Simulation summary

According to r2SCAN+rVV10, ScPSe4 (space group C2/m) (at 300 K) has a frequency below which heat is carried in 100 nm grains (50%) of 43 cm-1 and a frequency below which heat is carried in 100 nm grains (90%) of 135 cm-1.
According to r2SCAN+U, manganese sulfite (space group R-3) has a percent change of axes for 1 percent of volume (a) of 0.33 and a percent change of axes for 1 percent of volume (c) of 0.33.